amorphous InGaZnO4 of low density (5.24 g/cm³), O atom (neighbours Ga at 1.81 Å (which has 4 O), Zn at 1.99 Å (3 O), In at 2.11 Å (5 O); 3.18 Å from the defect) at an O vacancy holding one H (charge 0; as H on metal; the missing O was bonded to 1 Ga and 2 Zn; nearest metals Ga at 1.7 Å, Zn at 1.8 Å, Zn at 1.8 Å, In at 3.1 Å and Zn at 3.5 Å) / HSE06 on r2SCAN geometries (remark: a learned potential made the glass; it may ionize in a larger cell; this form is never the stable one in HSE06) / N<sub>s</sub>↑ − N<sub>s</sub>↓ in the atom's PAW sphere: 0.007 electrons / p-orbital spin population in the atom's PAW sphere: 0.039 electrons